First-principles data

- HfZrO4 [Pc], Si on Hf's site next to interstitial O, polar orthorhombic phase, Hf and Zr in alternate (001) planes, charge -2, at a 3-fold site of O, C1 symmetry, local vibrational mode: the 2nd highest of 3 found about its light atoms, mainly a stretch of O-Si: HSE06 at r2SCAN's lattice (remark: its lab check passed, but had no case like this; may lie within the host's longitudinal optical band) vibrational frequency in the harmonic approximation 839 cm^-1
- otherwise hydrogen-covered silicon (111) face, band of the antisymmetric Si-H stretch of SiH2 bonded to two Si (one mode per cell) at the reacting site after the step Si2H6(g) → Si2H5* + H* (at two neighbouring top atoms (bare Si and bare Si)), computational cell 1.2 nm² in area: r2SCAN+rVV10 (remark: the product may have lower forms) vibrational frequency in the harmonic approximation 2183 cm^-1, fundamental frequency in the Morse oscillator model 2106 cm^-1, harmonic frequency with H replaced by D 1576 cm^-1
- hydroxylated α-cristobalite SiO$_2$(101) (single silanols, 4.9 OH/nm²), band of the Si-O stretch of OH bonded to Si (mixed with the motion of the slab's own bonds; bend of OH bonded to Si; the higher in wavenumber of 2 such; 4 modes per cell) at the reacting site before the step Ga-O-H* + HfCl4 → Ga-O-HfCl3* + HCl (earlier: GaMe3 binds at O-H and loses Me as CH4, then H2O replaces the grafted group's Me with OH, releasing CH4 (twice)), computational cell 1.6 nm² in area: PBEsol (remark: such values missed their lab check in r2SCAN+rVV10; another conformer than in r2SCAN+rVV10) ω$_{harm}$ (intensity-weighted mean) 967 cm^-1
- β-Si$_3$N$_4$(0001) with 6.0 NH$_2$/nm² and 6.0 NH/nm², band of the symmetric stretch of H bonded to two B (one mode per cell) at the reacting site after the step N-H* + B2H6 → N-B2H5* + H2, computational cell 1.5 nm² in area: r2SCAN+rVV10 (remark: such values missed their lab check in r2SCAN+rVV10; the product may have lower forms) vibrational frequency in the harmonic approximation 2007 cm^-1, harmonic frequency with H replaced by D 1454 cm^-1
- hydroxylated monoclinic HfO$_2$(001) slab carrying 7.6 bridging OH groups per square nanometer, band of the antisymmetric Hf-O stretch of O bonded to two Hf and Mo (mixed with the skeletal bend at Mo bonded to Cl and five O; skeletal bend at Hf bonded to seven O; one mode per cell) at the reacting site after the step O-H* + MoO2Cl2 → O-MoO2Cl* + HCl, computational cell 1.1 nm² in area: r2SCAN+rVV10 (remark: such values missed their lab check in r2SCAN+rVV10; the product may have lower forms; less sure, as it couples to atoms that were held) vibrational frequency in the harmonic approximation 656 cm^-1, harmonic frequency with H replaced by D 666 cm^-1
- clean Rh(111), band of the C-H stretch of CH3 bonded to two Rh (the lower in wavenumber of 2 such; one mode per cell) at the reacting site after the step AlMe3 → AlMe2* + Me*, computational cell 1.0 nm² in area: r2SCAN+rVV10 (remark: such values missed their lab check in r2SCAN+rVV10; the product may have lower forms) vibrational frequency in the harmonic approximation 2281 cm^-1, fundamental frequency in the Morse oscillator model 2145 cm^-1, harmonic frequency with H replaced by D 1666 cm^-1
- 2H-aluminum nitride, pair made of a N self-interstitial and a N self-interstitial, charge +2, Cs symmetry, local vibrational mode: the 3rd highest of 4, mainly a stretch of N-N: PBEsol at r2SCAN's lattice vibrational frequency in the harmonic approximation 1179 cm^-1
- (2×2)-O/Ru(0001), 0.25 ML in hcp hollow sites, band of the torsion of CH3 bonded to N (mixed with the symmetric Ru-N stretch of N bonded to two C and two Ru; motion of the slab's own bonds; one mode per cell) at the reacting site after the step SiMe3(NMe2) → SiMe3* + NMe2*, computational cell 1.0 nm² in area: rev-vdW-DF2 (remark: such values missed their lab check in r2SCAN+rVV10; the product may have lower forms) vibrational frequency in the harmonic approximation 342 cm^-1
- α-tin monoxide, pair made of F replacing O and H in an interstitial position, charge 0, C2 but nearly C2v symmetry, local vibrational mode: the highest of 3: HSE06 at r2SCAN's lattice vibrational frequency in the harmonic approximation 1396 cm^-1